Simulation summary

compound & symmetry & method & remark & result \\
\hline
InB4O7 & Pmn21 & DFT-r2SCAN & - & gap slope with pressure -1.9 meV/GPa; theoretical gap slope with log volume 0.27 eV; theoretical least direct gap slope with log volume 0.41 eV; log moment slope with log volume 0.14; hydrostatic bulk modulus 144 GPa \\
BaMn6O12 & C2/m & r2SCAN+U & - & gap slope with pressure 0.0 meV/GPa; theoretical gap slope with log volume 0.00 eV; log moment slope with log volume 0.32; hydrostatic bulk modulus 134 GPa \\
Na2AgF6 & P21/c, monoclinic & DFT-r2SCAN & - & gap slope with pressure 31.2 meV/GPa; theoretical gap slope with log volume -0.62 eV; theoretical least direct gap slope with log volume -0.62 eV; log moment slope with log volume 0.05; hydrostatic bulk modulus 19.8 GPa \\
Cs2KMnF6 & I4/mmm, tetragonal & r2SCAN+U & - & gap slope with pressure -18.6 meV/GPa; theoretical gap slope with log volume 0.73 eV; theoretical least direct gap slope with log volume 0.58 eV; log moment slope with log volume 0.04; hydrostatic bulk modulus 39.1 GPa \\
Ba2P2O7 & P1, triclinic & DFT-r2SCAN & - & gap slope with pressure 94.0 meV/GPa; theoretical gap slope with log volume -5.41 eV; hydrostatic bulk modulus 57.6 GPa \\
K2NbCl6 & P4/mnc, tetragonal & r2SCAN+rVV10 & - & gap slope with pressure -28.3 meV/GPa; theoretical gap slope with log volume 0.53 eV; theoretical least direct gap slope with log volume 0.53 eV; log moment slope with log volume 0.02; hydrostatic bulk modulus 18.7 GPa \\
Cs7Fe2O8 & P21/c & r2SCAN+U & - & gap slope with pressure -9.4 meV/GPa; theoretical gap slope with log volume 0.24 eV; theoretical least direct gap slope with log volume 0.24 eV; log moment slope with log volume 0.09; hydrostatic bulk modulus 25.9 GPa \\
TiGe2F8 & C2/m, monoclinic & r2SCAN+U+rVV10 & - & gap slope with pressure -98.9 meV/GPa; theoretical gap slope with log volume 2.51 eV; theoretical least direct gap slope with log volume 2.77 eV; hydrostatic bulk modulus 25.4 GPa \\
ordered GeTe0.875Se0.125 & R3m, rhombohedral & r2SCAN+rVV10 & - & gap slope with pressure -55.5 meV/GPa; theoretical gap slope with log volume 1.87 eV; hydrostatic bulk modulus 33.7 GPa \\
kieserite-type MgSeO4·H2O & C2/c & DFT-r2SCAN & - & gap slope with pressure 46.5 meV/GPa; theoretical gap slope with log volume -2.20 eV; theoretical least direct gap slope with log volume -2.20 eV; hydrostatic bulk modulus 47.4 GPa \\
Mg2NbVO6 & R3, rhombohedral & r2SCAN+U & - & gap slope with pressure -9.5 meV/GPa; theoretical gap slope with log volume 1.74 eV; theoretical least direct gap slope with log volume 1.33 eV; log moment slope with log volume 0.15; hydrostatic bulk modulus 184 GPa \\
CuIn3Sb2Te2 & P-4m2 & r2SCAN+rVV10 & - & gap slope with pressure 87.3 meV/GPa; theoretical gap slope with log volume -4.23 eV; theoretical least direct gap slope with log volume -4.23 eV; hydrostatic bulk modulus 48.4 GPa \\
Hg2CdO2(SeO4) & P-1, triclinic & DFT-r2SCAN & - & gap slope with pressure -14.4 meV/GPa; theoretical gap slope with log volume 0.81 eV; theoretical least direct gap slope with log volume 0.18 eV; hydrostatic bulk modulus 55.9 GPa \\
LaAlF6 & Fm-3m & DFT-r2SCAN & - & gap slope with pressure 105 meV/GPa; theoretical gap slope with log volume -9.14 eV; theoretical least direct gap slope with log volume -9.14 eV; hydrostatic bulk modulus 86.9 GPa \\
Cu2HgSiTe3S & Cm, monoclinic & r2SCAN+rVV10 & - & gap slope with pressure 5.7 meV/GPa; theoretical gap slope with log volume -0.34 eV; theoretical least direct gap slope with log volume -1.51 eV; hydrostatic bulk modulus 59.4 GPa \\
ferroelectric BaAl2O4 & - & DFT-r2SCAN & - & gap slope with pressure 47.0 meV/GPa; theoretical gap slope with log volume -4.32 eV; theoretical least direct gap slope with log volume -4.65 eV; hydrostatic bulk modulus 92.0 GPa \\
AlTe2 & C2/m & r2SCAN+rVV10 & - & gap slope with pressure -117 meV/GPa; theoretical gap slope with log volume 1.74 eV; theoretical least direct gap slope with log volume 0.72 eV; hydrostatic bulk modulus 14.9 GPa \\
CaB4S7 & Pmn21, orthorhombic & DFT-r2SCAN & - & gap slope with pressure -71.9 meV/GPa; theoretical gap slope with log volume 4.26 eV; theoretical least direct gap slope with log volume 2.83 eV; hydrostatic bulk modulus 59.3 GPa \\
TiGeMoO6 & P-31c & r2SCAN+U & - & gap slope with pressure -1.2 meV/GPa; theoretical gap slope with log volume 0.27 eV; theoretical least direct gap slope with log volume 0.27 eV; log moment slope with log volume 0.44; hydrostatic bulk modulus 235 GPa \\
PbMgF6 & R-3, rhombohedral & DFT-r2SCAN & - & gap slope with pressure 11.3 meV/GPa; theoretical gap slope with log volume -0.22 eV; theoretical least direct gap slope with log volume -0.62 eV; hydrostatic bulk modulus 19.7 GPa \\
AgMgGaTe3 & Cm & r2SCAN+rVV10 & - & gap slope with pressure 53.1 meV/GPa; theoretical gap slope with log volume -2.35 eV; theoretical least direct gap slope with log volume -2.42 eV; hydrostatic bulk modulus 44.3 GPa \\
AuIrSe4 & P2/m, monoclinic & DFT-r2SCAN & - & gap slope with pressure -75.7 meV/GPa; theoretical gap slope with log volume 3.73 eV; theoretical least direct gap slope with log volume 0.27 eV; hydrostatic bulk modulus 49.2 GPa \\
HoWO4Br & P-1, triclinic & DFT-r2SCAN & 4f levels left out & gap slope with pressure -25.1 meV/GPa; theoretical gap slope with log volume 1.43 eV; theoretical least direct gap slope with log volume 1.66 eV; hydrostatic bulk modulus 57.1 GPa \\
Na2C2O4N8·3H2O & C2, monoclinic & DFT-r2SCAN & - & gap slope with pressure -8.1 meV/GPa; theoretical gap slope with log volume 0.18 eV; theoretical least direct gap slope with log volume 0.18 eV; hydrostatic bulk modulus 21.9 GPa \\
RbAg3S2 & C2/m & DFT-r2SCAN & - & gap slope with pressure 7.2 meV/GPa; theoretical gap slope with log volume -0.26 eV; theoretical least direct gap slope with log volume -0.18 eV; hydrostatic bulk modulus 35.4 GPa \\
GaNbVO6 & P42nm, tetragonal & r2SCAN+U & - & gap slope with pressure -1.2 meV/GPa; theoretical gap slope with log volume 0.29 eV; theoretical least direct gap slope with log volume 0.23 eV; log moment slope with log volume 0.51; hydrostatic bulk modulus 236 GPa \\
In3PO4 & P63 & DFT-r2SCAN & - & gap slope with pressure -326 meV/GPa; theoretical gap slope with log volume 5.85 eV; hydrostatic bulk modulus 18.0 GPa \\
Mg3Nb2O8 & C2/m, monoclinic & DFT-r2SCAN & - & gap slope with pressure -11.3 meV/GPa; theoretical gap slope with log volume 1.30 eV; theoretical least direct gap slope with log volume 0.16 eV; hydrostatic bulk modulus 115 GPa \\
FeAuO4 & I41md, tetragonal & r2SCAN+U & - & gap slope with pressure 15.2 meV/GPa; theoretical gap slope with log volume -3.08 eV; theoretical least direct gap slope with log volume -3.69 eV; log moment slope with log volume 0.14; hydrostatic bulk modulus 203 GPa \\
(NH4)2CrF5·6H2O & P-3c1 & r2SCAN+U+rVV10 & - & gap slope with pressure 48.1 meV/GPa; theoretical gap slope with log volume -1.41 eV; theoretical least direct gap slope with log volume -1.32 eV; log moment slope with log volume -0.02; hydrostatic bulk modulus 29.3 GPa \\
YVSe2S2 & P-1, triclinic & r2SCAN+rVV10 & - & gap slope with pressure -119 meV/GPa; theoretical gap slope with log volume 2.30 eV; theoretical least direct gap slope with log volume 1.86 eV; hydrostatic bulk modulus 19.3 GPa \\
BaNi3(P2O7)2 & P21/c, monoclinic & r2SCAN+U & - & gap slope with pressure 38.9 meV/GPa; theoretical gap slope with log volume -3.74 eV; theoretical least direct gap slope with log volume -3.74 eV; log moment slope with log volume -0.01; hydrostatic bulk modulus 96.3 GPa \\